Calculations on Ra3ZnNb2O9 [P-3m1] with r2SCAN+SOC yield a r2SCAN+SOC band gap of 3.30 eV.
Calculations on TiSn3O8 [Immm] with r2SCAN+SOC yield a r2SCAN+SOC band gap of 2.47 eV.
Calculations on C13H15ClN2O6 [P21] with r2SCAN+SOC yield a r2SCAN+SOC band gap of 2.17 eV.
With r2SCAN+SOC, we obtain for C20H12Br2N2 [P-1] a r2SCAN+SOC band gap of 2.62 eV.
With r2SCAN+SOC, we obtain for Ca(NH3)2Cl2 [Imma] a r2SCAN+SOC band gap of 5.62 eV.
With r2SCAN+SOC, we obtain for Pb2(PO4)I [P21/c] a r2SCAN+SOC band gap of 2.73 eV.
With r2SCAN+SOC, we obtain for Cs3PaTe8 [I-42m] a r2SCAN+SOC band gap of 0.86 eV.
Calculations on SrPdCl6 [R-3m] with r2SCAN+SOC yield a r2SCAN+SOC band gap of 0.87 eV.
Calculations on O1-NiO2 [P-3m1] with r2SCAN+SOC yield a r2SCAN+SOC band gap of 1.28 eV.
Calculations on CaLa2Se4 [Cmcm] with r2SCAN+SOC yield a r2SCAN+SOC band gap of 1.55 eV.
With r2SCAN+SOC, we obtain for BaMgBiI [R-3m] a r2SCAN+SOC band gap of 1.04 eV.
With r2SCAN+SOC, we obtain for CsAs [P-62m] a r2SCAN+SOC band gap of 0.73 eV.